ferroelectric t-BaTiO3(001) (P4mm) between (001)-oriented platinum plates with no voltage across them, thickness 17 cation planes, BaO termination, fcc Pt electrodes matched to the film, ideal abrupt single-domain, top-interface outermost cation layer fully replaced by Pb, P away from the top interface, planes counted from the top interface (the one P points away from) | r²SCAN+rVV10 (remark: not checked against measurements) | out-of-plane component of the cation–anion relative polar displacement for cation layer 1 0.31 Å | out-of-plane component of the cation–anion relative polar displacement for cation layer 2 0.08 Å | out-of-plane component of the cation–anion relative polar displacement for cation layer 3 0.18 Å | out-of-plane component of the cation–anion relative polar displacement for cation layer 4 0.15 Å | out-of-plane component of the cation–anion relative polar displacement for cation layer 5 0.15 Å | out-of-plane component of the cation–anion relative polar displacement for cation layer 6 0.15 Å
w-Al0.67Sc0.33N(0001) capacitor (Mo(110) electrodes, shorted, V = 0), 8 cation planes thick, ordered alloy with zigzag chains of the rarer cation, bcc Mo strained to fit the film, single domain, with Mg in place of all the outermost cations at its top interface, polarized away from the top interface, planes counted from the interface that the polarization points away from | r²SCAN+rVV10 (remark: not checked against measurements) | out-of-plane component of the cation–anion relative polar displacement for cation layer 1 0.93 Å | out-of-plane component of the cation–anion relative polar displacement for cation layer 2 0.50 Å | out-of-plane component of the cation–anion relative polar displacement for cation layer 3 0.49 Å | out-of-plane component of the cation–anion relative polar displacement for cation layer 4 0.49 Å | out-of-plane component of the cation–anion relative polar displacement for cation layer 5 0.49 Å | out-of-plane component of the cation–anion relative polar displacement for cation layer 6 0.49 Å
a shorted capacitor of tetragonal (P4mm) PbTiO3 (001) between RuO2-ended SrRuO3(001) electrodes, 17 cation planes thick, ending in PbO, cubic perovskite SrRuO3 strained to fit the film, abrupt single-domain model, with Ca in place of all the outermost cations at its top interface, polarized toward the top interface, planes counted from the interface that the polarization points away from | r²SCAN+rVV10 (remark: not checked against measurements) | out-of-plane component of the cation–anion relative polar displacement for cation layer 1 0.28 Å | out-of-plane component of the cation–anion relative polar displacement for cation layer 2 0.21 Å | out-of-plane component of the cation–anion relative polar displacement for cation layer 3 0.28 Å | out-of-plane component of the cation–anion relative polar displacement for cation layer 4 0.23 Å | out-of-plane component of the cation–anion relative polar displacement for cation layer 5 0.28 Å | out-of-plane component of the cation–anion relative polar displacement for cation layer 6 0.23 Å
a shorted capacitor of wurtzite ZnO (0001) between C-ended TaC(111) electrodes, 8 cation planes thick, rock-salt TaC strained to fit the film, abrupt single-domain model, planes counted from the interface that the polarization points away from | r²SCAN+rVV10 (remark: not checked against measurements) | out-of-plane component of the cation–anion relative polar displacement for cation layer 1 0.63 Å | out-of-plane component of the cation–anion relative polar displacement for cation layer 2 0.69 Å | out-of-plane component of the cation–anion relative polar displacement for cation layer 3 0.67 Å | out-of-plane component of the cation–anion relative polar displacement for cation layer 4 0.67 Å | out-of-plane component of the cation–anion relative polar displacement for cation layer 5 0.66 Å | out-of-plane component of the cation–anion relative polar displacement for cation layer 6 0.66 Å